Relaxed structures from a DFT study of a regular Si-O bond near the interface of monoclinic HfO2(001) on amorphous SiO2

They can include metastable forms and reference structures, such as a clean host or a free molecule. Learned potentials proposed many of the starting structures, and made any amorphous part.

A reaction's end (FHHf50O178Si39), relaxed in r2SCAN:
269
Lattice="11.4649 0 0 0.1224 11.5557 0 0 0 26.6217" pbc="T T T"
O 10.49 1.834 0.108
O 0.533 4.079 0.057
O 2.879 8.642 0.094
O 7.936 8.838 0.121
O 3.447 11.318 0.094
O 1.172 6.731 0.209
O 6.145 4.162 0.307
O 2.776 2.292 0.517
O 9.646 5.293 0.542
O 0.586 9.308 0.516
O 7.449 0.251 0.629
Hf 5.675 11.402 0.692
O 5.458 7.01 0.762
Hf 3.546 6.78 0.953
Hf 9.994 9.016 0.982
Hf 0.777 2.232 1.227
Hf 7.754 4.492 1.244
Hf 9.121 0.786 1.407
Hf 4.721 3.191 1.391
Hf 0.133 5.582 1.589
Hf 2.404 10.096 1.554
Hf 6.822 7.988 1.686
O 1.187 0.311 1.78
O 8.305 2.688 1.811
O 3.606 4.898 1.756
O 5.853 9.727 1.896
O 10.631 7.354 2.009
O 5.471 1.447 2.369
O 10.129 10.69 2.405
O 0.912 3.771 2.55
O 7.748 6.164 2.469
O 3.289 8.353 2.572
O 10.812 1.748 2.747
O 8.614 8.669 2.731
O 6.294 4.022 2.828
O 1.675 6.273 2.83
O 3.856 10.967 2.782
O 3.544 2.854 3.239
O 10.331 5.117 3.243
O 8.142 0.559 3.292
O 1.247 9.736 3.281
O 5.889 7.58 3.506
Hf 0.212 0.003 3.661
Hf 7.142 2.295 3.692
Hf 2.619 4.619 3.705
Hf 9.495 6.971 3.718
Hf 4.835 9.351 3.754
Hf 3.974 1.054 4.034
Hf 1.773 7.932 4.137
Hf 8.668 10.302 4.104
Hf 10.86 3.353 4.162
Hf 6.319 5.688 4.18
O 1.936 0.789 4.413
O 8.854 3.04 4.511
O 4.321 5.392 4.482
O 6.654 10.033 4.462
O 11.227 7.558 4.572
O 5.866 1.314 5.041
O 1.311 3.635 5.109
O 8.223 5.927 5.125
O 10.549 10.55 5.053
O 3.649 8.247 5.166
O 11.149 1.468 5.346
O 6.6 3.78 5.394
O 2.063 6.077 5.427
O 8.949 8.386 5.382
O 4.371 10.724 5.355
O 3.595 2.042 5.914
O 1.364 8.968 5.933
O 8.28 11.296 5.938
O 10.499 4.378 5.973
O 5.958 6.586 6.065
Hf 1.592 1.735 6.293
Hf 6.279 10.958 6.304
Hf 8.479 4.054 6.356
Hf 3.928 6.354 6.387
Hf 10.851 8.617 6.351
Hf 9.905 0.415 6.718
Hf 5.319 2.746 6.723
Hf 0.775 5.06 6.797
Hf 7.702 7.343 6.797
Hf 3.108 9.651 6.752
O 2.135 11.442 7.046
O 8.967 2.233 7.137
O 4.364 4.528 7.146
O 6.712 9.118 7.105
O 11.316 6.852 7.242
O 6.213 1.045 7.666
O 1.655 3.348 7.724
O 10.883 10.274 7.653
O 8.578 5.649 7.78
O 4.005 7.952 7.776
O 4.781 10.517 7.941
O 0.1 1.292 7.96
O 7.016 3.625 8.004
O 9.352 8.191 8.041
O 2.447 5.914 8.056
O 8.831 0.081 8.533
O 2.012 9.298 8.523
O 4.28 2.428 8.551
O 11.157 4.704 8.639
O 6.67 7.032 8.697
Hf 7.912 1.87 8.912
Hf 1.088 11.113 8.886
Hf 3.325 4.204 8.986
Hf 5.668 8.803 8.952
Hf 10.23 6.512 9.079
Hf 4.703 0.593 9.294
Hf 0.163 2.89 9.385
Hf 7.102 5.202 9.445
Hf 9.384 9.828 9.365
Hf 2.498 7.553 9.464
O 2.705 0.253 9.674
O 7.394 9.537 9.728
O 9.64 2.443 9.876
O 5.094 4.891 9.869
O 0.531 7.098 9.927
O 11.266 10.122 10.213
O 6.592 0.832 10.261
O 2.024 3.176 10.323
O 8.964 5.378 10.417
O 4.432 7.726 10.403
O 7.331 3.286 10.545
O 5.135 10.224 10.522
O 0.459 0.99 10.557
O 2.829 5.589 10.657
O 9.691 7.916 10.735
O 4.316 1.612 11.081
O 2.114 8.823 11.13
O 8.972 10.947 11.147
O 11.256 3.875 11.287
Hf 2.314 1.199 11.543
O 6.714 6.104 11.536
Hf 9.21 3.616 11.602
Hf 4.71 5.907 11.649
Hf 7.06 10.454 11.61
Hf 0.119 8.241 11.718
Hf 6.13 2.183 11.806
Hf 10.756 11.523 11.845
Hf 3.862 9.453 11.916
Hf 1.559 4.583 12.042
Hf 8.411 7.022 12.381
O 7.519 8.747 12.371
O 3.028 11.13 12.356
O 5.005 3.842 12.496
O 1.458 6.844 12.584
O 11.002 9.82 12.719
O 9.643 1.649 12.8
O 7.214 0.657 12.887
O 2.534 2.883 12.865
O 4.006 7.693 13.015
O 7.609 3.061 13.06
O 9.358 4.92 13.104
O 5.464 10.493 13.098
O 0.705 0.653 13.152
O 10.492 7.053 13.168
O 3.281 5.374 13.298
O 4.773 1.575 13.61
Si 3.999 3.086 13.559
Si 2.713 6.87 13.608
Si 8.255 1.694 13.657
O 0.482 4.752 13.731
Si 10.577 5.582 13.954
Si 5.035 0.031 14.257
O 1.602 9.82 14.271
O 8.089 6.928 14.363
Si 0.843 11.292 14.477
O 3.908 3.498 15.069
O 2.287 7.398 15.08
O 3.935 11.002 15.095
O 10.793 11.04 15.053
O 8.218 1.659 15.279
H 0.915 4.096 15.263
O 6.14 0.247 15.402
O 10.373 5.413 15.547
Si 1.596 8.795 15.545
O 8.945 9.138 15.527
O 1.538 0.411 15.721
Si 8.232 7.68 15.768
O 11.505 8.644 15.936
Si 10.339 9.788 15.994
F 1.149 3.799 16.129
Si 6.901 1.387 16.245
Si 2.909 11.114 16.325
O 6.031 2.755 16.424
O 6.767 7.857 16.406
Si 4.628 3.589 16.497
O 2.425 9.594 16.701
O 4.793 5.172 16.762
O 9.048 6.944 16.992
Si 10.261 5.878 17.093
O 10.22 10.331 17.494
O 3.436 0.32 17.578
O 3.597 2.971 17.558
O 0.168 6.588 17.573
O 7.209 0.786 17.713
O 4.581 7.717 17.661
Si 6.094 8.319 17.784
Si 4.216 6.151 17.924
O 6.334 9.906 17.867
O 2.641 5.993 18.124
O 10.002 4.722 18.241
Si 3.098 1.694 18.386
O 1.521 1.705 18.698
Si 7.039 11.083 18.725
Si 1.222 6.368 18.771
Si 10.072 10.586 19.068
O 6.672 7.696 19.183
O 5 5.657 19.251
O 10.758 0.371 19.445
O 8.477 10.691 19.384
O 1.363 7.719 19.633
O 3.977 1.72 19.726
Si 10.721 4.39 19.691
O 0.667 5.186 19.724
Si 0.398 1.474 19.844
O 10.764 9.376 19.902
O 5.951 11.373 19.882
O 11.023 2.837 19.978
Si 6.161 6.433 20.055
O 7.404 5.458 20.334
Si 0.744 8.919 20.491
O 1.827 10.137 20.46
Si 4.828 0.775 20.708
O 9.816 4.862 20.955
O 1.192 1.014 21.208
O 5.855 1.701 21.534
O 5.478 6.821 21.486
Si 8.345 5.013 21.57
Si 2.2 11.247 21.596
O 3.81 11.54 21.585
O 5.229 4.188 21.982
O 0.555 8.482 22.047
O 7.759 3.593 22.16
Si 6.257 2.998 22.382
Si 5.039 5.693 22.563
O 8.304 6.184 22.717
O 1.706 10.616 23.032
O 3.545 5.823 23.104
Si 0.744 9.331 23.409
O 6.065 2.485 23.917
O 5.999 5.816 23.862
Si 7.389 6.592 24.01
O 10.769 9.799 23.957
O 10.124 0.692 24.334
O 7.106 8.155 24.272
O 11.239 2.977 24.419
O 1.702 4.686 24.363
O 8.273 10.404 24.506
O 3.532 1.427 24.592
Si 3.216 5.176 24.561
O 1.335 8.4 24.595
O 10.698 5.49 24.765
Si 9.802 10.756 24.807
Si 4.808 2.43 24.909
O 4.131 3.886 24.944
Si 0.329 4.353 25.068
Si 11.089 1.603 25.208
O 8.132 6.014 25.338
Si 7.267 9.407 25.305
O 1.124 1.058 25.673
O 3.45 6.226 25.71
O 5.935 10.193 25.727
Si 9.681 6.207 25.79
Si 2.757 1.088 25.98
O 10.134 7.718 26.011
Si 1.379 8.214 26.194
O 5.214 1.826 26.379
O 9.971 10.761 26.427

A reaction's end (FHHf50O178Si39), relaxed in r2SCAN:
269
Lattice="11.4649 0 0 0.1224 11.5557 0 0 0 26.6217" pbc="T T T"
O 10.48 1.855 0.117
O 0.532 4.098 0.064
O 2.881 8.659 0.11
O 7.93 8.845 0.12
O 3.441 11.332 0.109
O 1.169 6.753 0.209
O 6.139 4.174 0.321
O 2.768 2.309 0.526
O 9.636 5.314 0.54
O 0.585 9.325 0.53
O 7.45 0.263 0.626
Hf 5.678 11.412 0.676
O 5.447 7.023 0.774
Hf 3.535 6.791 0.959
Hf 9.986 9.034 0.985
Hf 0.767 2.249 1.237
Hf 7.746 4.51 1.258
Hf 9.113 0.809 1.416
Hf 4.711 3.202 1.399
Hf 0.12 5.604 1.593
Hf 2.393 10.112 1.572
Hf 6.806 8.011 1.692
O 1.178 0.331 1.795
O 8.294 2.705 1.825
O 3.593 4.91 1.763
O 5.828 9.748 1.897
O 10.617 7.374 2.015
O 5.456 1.458 2.377
O 10.113 10.71 2.408
O 7.731 6.185 2.476
O 0.893 3.792 2.554
O 3.271 8.367 2.588
O 8.597 8.691 2.736
O 10.797 1.765 2.755
O 6.281 4.037 2.844
O 1.657 6.291 2.836
O 3.829 10.978 2.814
O 3.525 2.868 3.247
O 10.307 5.135 3.242
O 8.123 0.578 3.297
O 1.223 9.753 3.29
O 5.876 7.602 3.516
Hf 0.189 0.019 3.672
Hf 7.12 2.309 3.707
Hf 2.601 4.636 3.71
Hf 9.473 6.989 3.725
Hf 4.815 9.367 3.771
Hf 3.951 1.07 4.048
Hf 1.751 7.952 4.148
Hf 8.642 10.321 4.113
Hf 10.834 3.373 4.167
Hf 6.299 5.706 4.191
O 1.912 0.804 4.428
O 8.829 3.054 4.527
O 4.299 5.416 4.486
O 6.628 10.059 4.472
O 11.204 7.575 4.585
O 5.842 1.334 5.061
O 1.284 3.658 5.106
O 8.199 5.95 5.134
O 10.52 10.572 5.064
O 3.625 8.268 5.18
O 11.12 1.49 5.358
O 6.574 3.798 5.418
O 2.04 6.1 5.431
O 8.922 8.41 5.387
O 4.349 10.741 5.382
O 3.569 2.058 5.925
O 1.339 8.998 5.942
O 8.247 11.32 5.945
O 10.47 4.404 5.973
O 5.931 6.601 6.077
Hf 1.563 1.754 6.3
Hf 6.25 10.981 6.326
Hf 8.454 4.064 6.375
Hf 3.903 6.375 6.394
Hf 10.822 8.647 6.358
Hf 9.86 0.448 6.737
Hf 5.287 2.762 6.742
Hf 0.746 5.087 6.792
Hf 7.673 7.367 6.806
Hf 3.082 9.673 6.77
O 4.316 4.537 7.14
O 6.673 9.14 7.109
O 2.114 11.469 7.075
O 8.929 2.258 7.171
O 11.299 6.887 7.259
O 6.173 1.06 7.702
O 1.611 3.375 7.707
O 10.842 10.301 7.671
O 8.548 5.667 7.792
O 3.976 7.974 7.785
O 0.061 1.302 7.965
O 6.981 3.636 8.038
O 9.321 8.215 8.041
O 4.745 10.544 7.982
O 2.417 5.94 8.062
O 8.778 0.109 8.545
O 1.975 9.316 8.54
O 4.24 2.448 8.571
O 11.113 4.728 8.624
O 6.653 7.067 8.705
Hf 1.063 11.136 8.905
Hf 7.828 1.884 8.97
Hf 3.285 4.224 8.983
Hf 5.642 8.836 8.97
Hf 10.207 6.539 9.083
Hf 4.667 0.623 9.35
Hf 0.073 2.904 9.354
Hf 7.084 5.226 9.449
Hf 9.357 9.857 9.369
Hf 2.477 7.573 9.473
O 2.658 0.279 9.728
O 7.364 9.579 9.73
O 5.065 4.961 9.811
O 9.55 2.471 9.89
O 0.523 7.077 9.964
O 11.245 10.14 10.234
O 1.936 3.187 10.276
O 6.513 0.902 10.352
O 8.937 5.409 10.438
O 4.391 7.794 10.405
O 0.398 1.029 10.566
O 7.23 3.329 10.636
O 5.12 10.269 10.575
O 2.814 5.607 10.661
O 9.695 7.944 10.707
O 4.232 1.674 11.117
O 8.952 10.993 11.137
O 11.16 3.877 11.234
O 2.083 8.878 11.153
O 6.696 6.153 11.508
Hf 2.242 1.31 11.555
Hf 9.113 3.613 11.636
Hf 4.722 5.894 11.614
Hf 7.05 10.474 11.633
Hf 0.1 8.274 11.725
Hf 1.411 4.625 11.937
Hf 3.842 9.461 11.936
Hf 10.725 11.539 11.859
Hf 5.963 2.265 11.975
Hf 8.429 7.028 12.346
O 7.636 8.78 12.336
O 4.845 3.948 12.441
O 3.116 11.228 12.394
O 1.47 6.857 12.576
O 9.609 1.657 12.796
O 2.499 3.033 12.791
O 10.968 9.841 12.752
O 7.18 0.616 12.953
O 3.977 7.686 13.014
O 0.741 0.632 13.135
H 3.966 0.578 13.071
O 7.56 3.036 13.146
O 9.302 4.932 13.124
O 10.486 7.055 13.128
O 5.545 10.176 13.199
O 3.318 5.416 13.395
O 4.675 1.034 13.635
O 0.423 4.778 13.61
Si 2.683 6.912 13.624
Si 8.232 1.653 13.68
Si 3.603 3.795 13.818
Si 10.555 5.587 13.941
O 1.644 9.729 14.238
O 8.126 6.963 14.339
Si 0.964 11.249 14.447
Si 5.306 11.214 14.429
O 4.823 3.332 14.789
F 2.544 3.885 15.062
O 2.259 7.335 15.114
O 10.948 11.056 15.126
O 8.303 1.562 15.298
O 4.157 10.503 15.312
O 6.238 0.136 15.527
O 10.435 5.439 15.549
Si 1.524 8.719 15.533
O 8.918 9.229 15.479
O 1.829 0.329 15.583
Si 8.257 7.738 15.726
O 11.417 8.558 15.808
Si 10.349 9.787 15.963
Si 7.061 1.259 16.343
Si 4.865 3.412 16.405
O 6.785 7.857 16.362
Si 3 10.899 16.359
O 6.258 2.618 16.719
O 4.809 4.995 16.758
O 2.254 9.496 16.756
O 9.108 7.034 16.951
Si 10.3 5.947 17.078
O 3.658 2.676 17.195
O 10.253 10.238 17.491
O 0.221 6.626 17.588
O 4.618 7.574 17.624
O 3.45 0.087 17.655
O 7.455 0.588 17.753
Si 6.115 8.221 17.77
Si 4.246 6.004 17.897
O 6.36 9.8 17.953
O 2.662 5.873 18.101
O 10.022 4.783 18.219
Si 3.174 1.574 18.259
O 1.598 1.679 18.609
Si 1.28 6.342 18.775
Si 7.144 10.951 18.783
O 6.714 7.551 19.133
Si 10.149 10.503 19.067
O 5.018 5.531 19.238
O 10.82 0.319 19.38
O 8.565 10.523 19.463
O 4.098 1.723 19.569
Si 0.452 1.45 19.744
Si 10.735 4.378 19.655
O 0.677 5.18 19.723
O 1.504 7.669 19.658
O 11.06 2.811 19.837
O 10.891 9.312 19.878
O 6.048 11.354 19.898
Si 6.175 6.323 20.031
O 7.416 5.358 20.339
O 1.926 10.117 20.44
Si 0.865 8.883 20.488
Si 4.893 0.799 20.63
O 9.835 4.784 20.946
O 1.232 1.015 21.122
O 5.486 6.776 21.44
O 3.729 0.051 21.514
O 5.893 1.731 21.475
Si 2.253 11.268 21.548
Si 8.371 4.968 21.58
O 5.238 4.174 22.001
O 0.65 8.484 22.051
O 7.782 3.575 22.22
Si 6.271 2.986 22.388
Si 5.048 5.687 22.556
O 8.328 6.177 22.691
O 1.751 10.656 22.994
O 3.558 5.831 23.105
Si 0.794 9.37 23.396
O 6.017 5.834 23.844
O 6.048 2.436 23.905
O 10.809 9.839 23.922
Si 7.412 6.6 23.983
O 10.12 0.713 24.337
O 7.127 8.164 24.251
O 11.239 2.995 24.429
O 1.714 4.687 24.367
O 8.297 10.398 24.495
O 3.513 1.435 24.603
Si 3.227 5.183 24.562
O 1.363 8.455 24.605
O 10.716 5.514 24.769
Si 9.825 10.764 24.795
Si 4.799 2.426 24.906
O 4.149 3.894 24.934
Si 0.337 4.37 25.075
Si 11.081 1.622 25.218
O 8.147 6.024 25.313
Si 7.281 9.411 25.293
O 1.112 1.07 25.688
O 3.453 6.23 25.716
O 5.95 10.205 25.711
Si 9.686 6.226 25.787
Si 2.745 1.099 25.994
O 10.135 7.739 26.009
Si 1.382 8.24 26.202
O 5.208 1.836 26.382
O 9.983 10.766 26.416

A reaction's end (FHHf50O178Si39), relaxed in HSE06:
269
Lattice="11.4649 0 0 0.1224 11.5557 0 0 0 26.6217" pbc="T T T"
O 10.501 1.832 0.117
O 0.532 4.082 0.063
O 2.881 8.647 0.099
O 7.944 8.837 0.114
O 3.457 11.326 0.104
O 1.185 6.739 0.223
O 6.158 4.154 0.321
O 2.785 2.3 0.525
O 9.639 5.298 0.536
O 0.592 9.309 0.521
O 7.459 0.261 0.63
Hf 5.692 11.408 0.683
O 5.458 7.021 0.766
Hf 3.549 6.786 0.954
Hf 10.001 9.017 0.981
Hf 0.787 2.235 1.232
Hf 7.759 4.491 1.259
Hf 9.126 0.793 1.416
Hf 4.727 3.196 1.401
Hf 0.131 5.589 1.594
Hf 2.408 10.101 1.561
Hf 6.823 7.997 1.685
O 1.197 0.317 1.79
O 8.313 2.689 1.825
O 3.617 4.908 1.77
O 5.854 9.736 1.896
O 10.631 7.356 2.015
O 5.472 1.453 2.373
O 10.129 10.694 2.409
O 7.746 6.171 2.473
O 0.91 3.779 2.553
O 3.285 8.359 2.576
O 10.825 1.749 2.749
O 8.618 8.672 2.728
O 6.305 4.023 2.837
O 1.675 6.272 2.836
O 3.855 10.964 2.796
O 3.545 2.857 3.237
O 10.328 5.119 3.239
O 8.146 0.561 3.293
O 1.25 9.74 3.28
O 5.89 7.585 3.499
Hf 0.217 0.003 3.663
Hf 7.147 2.294 3.696
Hf 2.623 4.622 3.705
Hf 9.496 6.972 3.718
Hf 4.837 9.352 3.754
Hf 3.972 1.057 4.039
Hf 1.77 7.934 4.14
Hf 8.668 10.304 4.107
Hf 10.86 3.356 4.166
Hf 6.317 5.693 4.184
O 1.938 0.794 4.42
O 8.858 3.042 4.518
O 4.323 5.394 4.49
O 6.656 10.034 4.467
O 11.227 7.563 4.576
O 5.863 1.321 5.045
O 1.308 3.641 5.112
O 8.219 5.935 5.126
O 10.546 10.558 5.055
O 3.644 8.255 5.168
O 11.156 1.471 5.347
O 6.607 3.782 5.395
O 2.069 6.079 5.426
O 8.955 8.388 5.38
O 4.381 10.725 5.358
O 3.598 2.049 5.911
O 1.365 8.972 5.931
O 8.283 11.302 5.934
O 10.501 4.385 5.967
O 5.959 6.596 6.059
Hf 1.597 1.742 6.292
Hf 10.855 8.624 6.35
Hf 6.284 10.965 6.303
Hf 8.484 4.059 6.354
Hf 3.932 6.361 6.384
Hf 9.906 0.423 6.72
Hf 5.32 2.755 6.725
Hf 0.775 5.068 6.798
Hf 7.702 7.352 6.798
Hf 3.109 9.659 6.753
O 2.136 11.448 7.049
O 8.97 2.239 7.141
O 4.368 4.536 7.15
O 6.716 9.126 7.11
O 11.316 6.858 7.244
O 6.209 1.053 7.667
O 1.653 3.357 7.725
O 10.88 10.282 7.653
O 8.573 5.658 7.777
O 4.002 7.961 7.774
O 4.787 10.521 7.94
O 0.105 1.295 7.959
O 7.023 3.627 8.001
O 9.357 8.195 8.04
O 2.453 5.918 8.05
O 8.83 0.086 8.528
O 4.282 2.434 8.545
O 2.015 9.307 8.521
O 11.158 4.709 8.629
O 6.67 7.038 8.688
Hf 7.912 1.873 8.908
Hf 5.67 8.808 8.947
Hf 1.089 11.118 8.882
Hf 3.327 4.208 8.979
Hf 10.232 6.513 9.074
Hf 4.701 0.599 9.293
Hf 0.161 2.896 9.384
Hf 7.101 5.207 9.441
Hf 9.381 9.834 9.366
Hf 2.493 7.557 9.46
O 2.704 0.266 9.671
O 7.393 9.542 9.733
O 9.64 2.446 9.876
O 5.096 4.898 9.867
O 0.53 7.103 9.927
O 11.261 10.136 10.209
O 6.586 0.844 10.261
O 2.019 3.189 10.322
O 8.961 5.378 10.402
O 4.428 7.737 10.398
O 7.336 3.291 10.538
O 5.138 10.228 10.52
O 0.466 0.997 10.559
O 2.835 5.596 10.648
O 9.696 7.914 10.735
O 4.316 1.623 11.072
O 2.114 8.817 11.125
O 8.973 10.95 11.145
O 11.254 3.883 11.273
Hf 2.321 1.208 11.539
O 6.716 6.117 11.526
Hf 9.211 3.623 11.592
Hf 4.713 5.918 11.637
Hf 7.063 10.46 11.608
Hf 0.119 8.243 11.715
Hf 6.128 2.196 11.802
Hf 10.759 11.527 11.843
Hf 3.859 9.459 11.909
Hf 1.557 4.591 12.031
O 3.02 11.131 12.339
Hf 8.407 7.033 12.392
O 7.516 8.756 12.376
O 5.009 3.857 12.49
O 1.454 6.838 12.58
O 11.012 9.825 12.711
O 9.637 1.65 12.797
O 7.206 0.67 12.883
O 2.54 2.895 12.861
O 7.615 3.067 13.046
O 4.001 7.69 13.001
O 9.347 4.94 13.089
O 5.456 10.509 13.092
O 0.696 0.643 13.161
O 10.49 7.06 13.172
O 3.279 5.374 13.284
O 4.777 1.599 13.596
Si 4.001 3.112 13.552
Si 2.712 6.867 13.596
Si 8.252 1.7 13.65
O 0.467 4.749 13.71
Si 10.57 5.584 13.945
Si 5.034 0.056 14.242
O 1.601 9.811 14.269
O 8.082 6.93 14.371
Si 0.827 11.273 14.478
O 3.933 3.52 15.063
O 2.296 7.396 15.066
O 10.782 11.009 15.057
O 3.921 11.057 15.077
H 0.827 3.939 15.163
O 8.208 1.671 15.271
O 6.134 0.264 15.391
O 10.375 5.399 15.537
Si 1.618 8.794 15.543
O 8.97 9.098 15.568
O 1.507 0.381 15.733
Si 8.232 7.654 15.786
F 1.026 3.529 15.986
O 11.54 8.646 15.971
Si 10.356 9.768 16.02
Si 6.9 1.391 16.241
Si 2.904 11.118 16.313
O 6.032 2.756 16.441
O 6.772 7.855 16.424
Si 4.63 3.588 16.503
O 2.473 9.583 16.679
O 4.787 5.165 16.79
O 9.027 6.885 16.999
Si 10.252 5.837 17.089
O 3.584 2.96 17.54
O 10.236 10.321 17.513
O 3.415 0.318 17.575
O 0.153 6.551 17.571
O 7.211 0.775 17.7
O 4.582 7.71 17.67
Si 6.092 8.313 17.797
Si 4.205 6.151 17.94
O 6.333 9.897 17.887
O 2.628 6 18.131
O 10.008 4.677 18.233
Si 3.089 1.691 18.381
O 1.519 1.71 18.711
Si 7.043 11.084 18.724
Si 1.203 6.357 18.775
Si 10.074 10.589 19.081
O 6.664 7.688 19.193
O 4.977 5.663 19.271
O 8.479 10.699 19.384
O 10.756 0.374 19.45
O 1.324 7.709 19.633
O 3.979 1.716 19.711
Si 10.716 4.371 19.691
O 0.656 5.175 19.727
Si 0.4 1.467 19.855
O 10.755 9.387 19.931
O 5.963 11.388 19.881
O 11.028 2.828 20.004
Si 6.147 6.43 20.064
O 7.382 5.445 20.331
Si 0.732 8.911 20.503
O 1.829 10.113 20.465
Si 4.826 0.778 20.7
O 9.798 4.853 20.937
O 1.195 0.991 21.209
O 5.836 1.71 21.534
O 5.473 6.825 21.493
Si 8.332 5.005 21.56
Si 2.206 11.228 21.591
O 3.812 11.531 21.567
O 5.231 4.196 22
O 0.554 8.472 22.057
O 7.753 3.588 22.157
Si 6.252 2.999 22.385
Si 5.039 5.701 22.573
O 8.298 6.184 22.696
O 1.722 10.599 23.028
O 3.547 5.825 23.113
Si 0.752 9.326 23.413
O 6.064 2.478 23.916
O 6.004 5.839 23.863
Si 7.399 6.605 23.993
O 10.783 9.807 23.958
O 10.142 0.694 24.343
O 7.125 8.168 24.258
O 11.242 2.978 24.43
O 1.71 4.674 24.372
O 8.288 10.408 24.502
O 3.535 1.432 24.601
Si 3.22 5.173 24.566
O 1.338 8.404 24.605
O 10.713 5.493 24.77
Si 9.815 10.759 24.808
Si 4.81 2.432 24.91
O 4.141 3.888 24.942
Si 0.335 4.353 25.076
Si 11.1 1.607 25.22
O 8.151 6.027 25.311
Si 7.282 9.411 25.299
O 1.136 1.075 25.69
O 3.448 6.217 25.718
O 5.954 10.197 25.723
Si 9.688 6.208 25.785
Si 2.771 1.097 25.992
O 10.148 7.713 26.022
Si 1.383 8.217 26.201
O 5.211 1.83 26.381
O 9.976 10.758 26.426
